Simulation summary

PtAg<sub>6</sub> (R-3m, rhombohedral), (11-20) facet by r²SCAN → work function φ 4.49 eV
Ca<sub>2</sub>RhZn<sub>6</sub> (R-3m, rhombohedral), (01-12) facet by r²SCAN → work function φ 3.22 eV
InTe-II, (100) facet by r²SCAN+rVV10 → work function φ 4.45 eV
SrLaAuSi<sub>3</sub> (Fmmm, orthorhombic), (111) facet by r²SCAN → work function φ 3.58 eV
NaLiBi (Pmmn, orthorhombic), (101) facet by r²SCAN+rVV10 → work function φ 3.38 eV
HfNi<sub>2</sub> (I4/mmm, tetragonal), (001) facet, ISPIN = 1 by r²SCAN → work function φ 4.51 eV
orthorhombic CaNbO<sub>3</sub>, (001) facet by PBEsol → work function φ 3.08 eV
Y<sub>2</sub>Ir<sub>2</sub>Al (Immm, orthorhombic), (011) facet by LDA → work function φ 3.73 eV
VMnFe<sub>4</sub>Si<sub>2</sub> (R-3m, rhombohedral), (01-18) facet by r²SCAN → work function φ 4.73 eV
LaAlSi<sub>2</sub> (P-3m1, trigonal), (0001) facet by r²SCAN → work function φ 4.31 eV
Fe<sub>3</sub>Co<sub>7</sub> (C2/m, monoclinic), (101) facet by r²SCAN → work function φ 4.85 eV
SrAg<sub>2</sub>Ga (Pnma, orthorhombic), (201) facet by r²SCAN → work function φ 3.34 eV